First-principles data

GGA-PBE run on K (space group Im-3m), (111) surface, 7.6 Å film finished: mean nearest-neighbour distance = 4.441 Å, film thickness (nucleus to nucleus) = 5.930 Å, smallest interatomic separation = 4.421 Å
GGA-PBEsol run on TiTaSi2 (space group P-6m2), (11-20) surface, 5.8 Å film finished: mean nearest-neighbour distance = 2.520 Å, film thickness (nucleus to nucleus) = 4.424 Å, smallest interatomic separation = 2.498 Å
GGA-PBEsol run on Ni2GeSi (space group Pmm2), (110) surface, 4.5 Å film finished: mean nearest-neighbour distance = 2.325 Å, film thickness (nucleus to nucleus) = 2.643 Å, smallest interatomic separation = 2.297 Å
GGA-PBEsol run on (010) AlB₃N₃P surface (space group Cm, monoclinic), film thickness 4.2 Å finished: mean nearest-neighbour distance = 1.556 Å, film thickness (nucleus to nucleus) = 3.481 Å, smallest interatomic separation = 1.420 Å
GGA-PBEsol run on (001) CoNbO₄ surface (space group C2/m, monoclinic), film thickness 12.2 Å finished: mean nearest-neighbour distance = 1.841 Å, film thickness (nucleus to nucleus) = 10.49 Å, smallest interatomic separation = 1.771 Å
GGA-PBEsol run on (111) silver surface, film thickness 9.4 Å finished: mean nearest-neighbour distance = 2.848 Å, film thickness (nucleus to nucleus) = 6.961 Å, smallest interatomic separation = 2.843 Å
GGA-PBEsol run on (11-20) AsP surface (space group R3m, rhombohedral), film thickness 5.4 Å finished: mean nearest-neighbour distance = 2.273 Å, film thickness (nucleus to nucleus) = 3.414 Å, smallest interatomic separation = 2.174 Å
GGA-PBEsol run on (11-20) ordered Mg₀.₂₅Zn₀.₇₅O surface (space group R3m, rhombohedral), film thickness 6.4 Å finished: mean nearest-neighbour distance = 1.898 Å, film thickness (nucleus to nucleus) = 4.866 Å, smallest interatomic separation = 1.842 Å
GGA-PBE run on (100) ε-dititanium nitride surface (space group P4₂/mnm, tetragonal), film thickness 12.4 Å finished: mean nearest-neighbour distance = 2.059 Å, film thickness (nucleus to nucleus) = 11.38 Å, smallest interatomic separation = 1.979 Å
DFT-LDA run on zinc-blende GaSb (space group F-43m), (110) surface, 12.8 Å film finished: mean nearest-neighbour distance = 2.614 Å, film thickness (nucleus to nucleus) = 11.27 Å, smallest interatomic separation = 2.599 Å
GGA-PBEsol run on (0001) Cu₃Sn surface (space group P6₃/mmc, hexagonal), film thickness 8.5 Å finished: mean nearest-neighbour distance = 2.597 Å, film thickness (nucleus to nucleus) = 6.716 Å, smallest interatomic separation = 2.549 Å
r²SCAN run on (001) cristobalite-type germanium dioxide surface (space group P4₁2₁2, tetragonal), film thickness 14.4 Å finished: mean nearest-neighbour distance = 1.725 Å, film thickness (nucleus to nucleus) = 13.49 Å, smallest interatomic separation = 1.623 Å
rev-vdW-DF2 run on lead bromide (space group Cmce, orthorhombic), 2D sheet, 3L finished: mean nearest-neighbour distance = 3.053 Å, vertical distance between the top and bottom atoms = 16.58 Å, average spacing between adjacent layers = 6.580 Å
GGA-PBEsol run on (010) InGa₂P₂As surface (space group Imm2, orthorhombic), film thickness 6.0 Å finished: mean nearest-neighbour distance = 2.419 Å, film thickness (nucleus to nucleus) = 4.599 Å, smallest interatomic separation = 2.354 Å
GGA-PBE run on (001) S-phase MgCuAl₂ surface, film thickness 10.7 Å finished: mean nearest-neighbour distance = 2.551 Å, film thickness (nucleus to nucleus) = 9.831 Å, smallest interatomic separation = 2.492 Å
GGA-PBEsol run on (001) AuCuSn₂ surface (space group Pnnm, orthorhombic), film thickness 8.6 Å finished: mean nearest-neighbour distance = 2.663 Å, film thickness (nucleus to nucleus) = 6.542 Å, smallest interatomic separation = 2.614 Å
GGA-PBE run on (11-20) In₂AlAs₃ surface (space group P3m1, trigonal), film thickness 6.4 Å finished: mean nearest-neighbour distance = 2.565 Å, film thickness (nucleus to nucleus) = 4.921 Å, smallest interatomic separation = 2.448 Å
GGA-PBE run on (100) Ru₂Ir surface (space group Immm, orthorhombic), film thickness 8.1 Å finished: mean nearest-neighbour distance = 2.582 Å, film thickness (nucleus to nucleus) = 6.503 Å, smallest interatomic separation = 2.555 Å
DFT-LDA run on (110) PtNiSi₂ surface (space group Pmc2₁, orthorhombic), film thickness 8.8 Å finished: mean nearest-neighbour distance = 2.278 Å, film thickness (nucleus to nucleus) = 7.606 Å, smallest interatomic separation = 2.206 Å
DFT-LDA run on (001) InGaAlN₃ surface (space group P2₁, monoclinic), film thickness 9.8 Å finished: mean nearest-neighbour distance = 1.887 Å, film thickness (nucleus to nucleus) = 8.370 Å, smallest interatomic separation = 1.777 Å
GGA-PBEsol run on B20 MnSi (space group P213), (001) surface, 4.5 Å film finished: mean nearest-neighbour distance = 2.333 Å, film thickness (nucleus to nucleus) = 2.983 Å, smallest interatomic separation = 2.302 Å
GGA-PBEsol run on hafnium oxide, slab model of the (100) surface, ~7 Å thick, outermost O replaced by S finished: mean nearest-neighbour distance = 2.173 Å, vertical distance between the top and bottom atoms = 7.322 Å, substituent–host nearest-neighbor distance in the film = 2.510 Å
GGA-PBE run on In2GaAlN4 (space group P3m1), (11-20) surface, 6.7 Å film finished: mean nearest-neighbour distance = 1.963 Å, film thickness (nucleus to nucleus) = 5.594 Å, smallest interatomic separation = 1.814 Å
GGA-PBEsol run on (110) LaBi₂ surface (space group Cmce, orthorhombic), film thickness 9.2 Å finished: mean nearest-neighbour distance = 3.187 Å, film thickness (nucleus to nucleus) = 7.004 Å, smallest interatomic separation = 3.077 Å